Computed values

When PbZrO₃ [Pbam] is calculated with HSE06 with spin-orbit coupling where it matters, over all directions, the effective mass of electrons is 0.42 m₀.

When BaAuO₂ [C2/m] is calculated with HSE06 with spin-orbit coupling where it matters, over all directions, the effective mass of electrons is 1.11 m₀.

We ran HSE06 with spin-orbit coupling where it matters, over all directions on Lu₃SbO₇ [Cmcm] and found that its effective mass of electrons is 0.46 m₀.

We ran r2SCAN+rVV10, without spin-orbit coupling, over all directions on luzonite Ga3AlAs4 [P-43m] and found that its effective mass of electrons is 0.12 m₀.

We ran r2SCAN+rVV10 on CaIrO3-type Al₂O₃ and found that its effective mass of electrons is 0.38 m₀.

When Ba₂Sc₂O₅ [Pbam] is calculated with r2SCAN, without spin-orbit coupling, over all directions, the effective mass of electrons is 1.13 m₀.

When Bi₃ScS₆ [R3̄] is calculated with r2SCAN+rVV10, the effective mass of electrons is 0.56 m₀.

When K₂ZnGeO₄ [Pca2₁] is calculated with r2SCAN, the effective mass of electrons is 0.41 m₀.

When double perovskite Ba2YBiO6 [Fm-3m] is calculated with r2SCAN+rVV10, the effective mass of electrons is 0.51 m₀.

We ran HSE06 with spin-orbit coupling where it matters, over all directions on CaFe2O4-type BaLa₂O₄ and found that its effective mass of electrons is 0.82 m₀.

When BaCu₂SnS₄ [P3₁21] is calculated with r2SCAN, without spin-orbit coupling, over all directions, the effective mass of electrons is 0.19 m₀.

We ran r2SCAN, over all directions on PbPo [Fm3̄m] and found that its effective mass of electrons is 0.12 m₀.